According to WC, monoclinic Pt3Al5 in C2/m, monoclinic (remark: doubtful: it includes the strain energy of another functional's geometry) has a formation energy of -0.66 eV/atom.
According to r2SCAN+D3(BJ), monoclinic CdSbO2F in P21/m, monoclinic has a formation energy of -1.77 eV/atom.
According to PET-OMat-S (machine-learned potential), rhombohedral In4Al3P6Sb in R3m, rhombohedral has a formation energy of -0.30 eV/atom.
According to DFT (r2SCAN), WCo4Al5 in P4/mmm has a formation energy of -0.42 eV/atom.